Crystal, System, Functional, Remark, Result
rubidium–silver neutral-atom pair in isolation, "ΔE = E_pair − ΣE_atom, lowest electronic state identified", scalar-relativistic CCSD(T), not checked against measurements, interaction energy at a separation of 1 Å 199.8 eV; interaction energy at a separation of 1.1 Å 126.5 eV; interaction energy at a separation of 1.2 Å 81.86 eV; interaction energy at a separation of 1.3 Å 53.78 eV; interaction energy at a separation of 1.4 Å 35.59 eV; interaction energy at a separation of 1.5 Å 23.59 eV
"Pt (111), bare", "reaction Si(nPr)(OMe)3 → Si(nPr)(OMe)2* + OMe* (Si(nPr)(OMe)3 = trimethoxy(propyl)silane), 1.07 nm² of surface per supercell", rev-vdW-DF2//r2SCAN+rVV10, r2SCAN+rVV10 missed its lab check on barriers; its electronic state is in doubt, ΔE‡ (from the adsorbed state) 0.76 eV; transition-state energy relative to the separated reactants -0.32 eV